Compound; Space group; System; Functional; Remark; Result
Cu2Sb-type MnAlGe; P4/nmm; (100) surface, 7.7 Å film; r2SCAN meta-GGA; -; "average DOS within approximately ±0.2 eV of the Fermi level 0.364 states/eV per atom; degree of spin polarisation around EF -22.76 %; largest local magnetic moment (spin contribution) 3.257 μB"
zinc blende cadmium sulfide (110); No. 216; 16.5 Å film; DFT (PBE); -; "mean NN distance 2.534 Å; film thickness (nucleus to nucleus) 14.99 Å; separation of the closest pair of atoms 2.486 Å"
tetragonal RbNiFeAs₂ (100); No. 119; 7.6 Å film; DFT (PBE); doubtful; electron work function 3.64 eV
W₄S₃O₅; -; 2D slab; DFT (PBEsol); -; "unit cell dimension a 5.857 Å; cell length b 10.06 Å; thickness t measured between outermost atomic centres 3.381 Å"
carbon; -; 2D slab; HSE03; doubtful; electron work function 4.27 eV
moissanite-6H (silicon carbide); -; point defect N_C (site 3 of 3), 1 in 24; PW91; doubtful: it includes the strain energy of another functional's geometry; energy of substitution -0.03 eV
trigonal TaWS₃Se; No. 156; neutral point defect V_Se, 24-atom cell, from the pure elements; PBE+D3(BJ); -; defect formation enthalpy ΔHf 3.23 eV
orthorhombic Fe₂Co (010); No. 69; 9.9 Å film; DFT (PBEsol); -; electron work function 5.00 eV
hcp silver (0001); -; 14.1 Å film; SCC-DFTB (tight binding); -; average DOS within approximately ±0.2 eV of the Fermi level 0.354 states/eV per atom
InTe; I4/mcm; (101) surface, 10.8 Å film; DFT (PBE); doubtful: it includes the strain energy of another functional's geometry; specific surface energy 0.31 J/m^2
orthorhombic ordered Ge₀.₁₂₅Si₀.₈₇₅; No. 38; point defect Bi_Ge, 1 in 4; r2SCAN meta-GGA; doubtful; energy of substitution 1.70 eV
monoclinic HfVS₄; No. 10; -; PBE+D3(BJ); -; formation energy from the elements -1.27 eV/atom
monoclinic ordered Sn₀.₂Si₀.₈; No. 8; neutral point defect Oᵢ, 30-atom cell; DFT (PBE); -; largest displacement magnitude among host-lattice atoms 0.407 Å
hexagonal ZrTi₅O₆; No. 174; -; DFT (PBE); -; computed bandgap energy 0.00 eV
triclinic SnCSi₂₂; No. 1; -; GFN1-xTB (tight binding); -; "longitudinal wave velocity of the polycrystalline aggregate 7.920 km/s; polycrystalline shear wave velocity 4.409 km/s; Debye temperature (elastic) 528.9 K"
CoPt; -; thin film exposing the (11-20) face, about 8 Å thick ({110} on the underlying cubic axes), with Fe for the outermost Co; DFT-LDA; -; magnetic moment per atom 1.29 Bohr magnetons per atom